parallel bilayer of WSi2N4 in AbBcBbA AbBcBbA stacking, layers pressed together at 8 GPa, registry given from bottom to top, anions as capital letters; r2SCAN+rVV10 (remark: not checked against measurements); energy (enthalpy) relative to AbBcBbA BcCaCcB stacking: 219.86 meV per unit cell; interlayer spacing d (between the facing atomic planes): 3.004 Å